Simulation summary

gaseous ZnHI, name: hydridoiodozinc / ωB97M-V//ωB97X-D3(BJ) / Zn 4s weight in the excess-electron MO of the relaxed anion: 40 % / H 1s weight in the excess-electron MO of the relaxed anion: 21 % / I 5p weight in the excess-electron MO of the relaxed anion: 11 % / proportion of the additional electron's orbital in the relaxed negative ion not described by the free atoms' occupied shells: 26 % / excess-electron orbital RMS radius (optimised anion): 2.2 Å
gaseous Zn(NMe2), name: (dimethylamido)zinc / ωB97M-V//ωB97X-D3(BJ) / Zn 4s weight in the excess-electron MO of the relaxed anion: 66 % / N 2p weight in the excess-electron MO of the relaxed anion: 12 % / N 2s weight in the excess-electron MO of the relaxed anion: 6 % / proportion of the additional electron's orbital in the relaxed negative ion not described by the free atoms' occupied shells: 11 % / excess-electron orbital RMS radius (optimised anion): 2.1 Å